DFT results

Ruddlesden-Popper Ba2SnO4 (001) (I4/mmm) (19.9 Å film) was studied in DFT-PBEsol, where its ionization potential equals 3.8 eV.
The (100) surface of HfO2 (P42/nmc) (9.0 Å film) was studied in revPBE, where its ionization potential equals 4.8 eV.